Calculated properties

compound & symmetry & functional & bulk modulus [GPa] \\
\hline
Ce$_4$ZrO$_{10}$ & R-3m, no. 166 & r2SCAN & 200 \\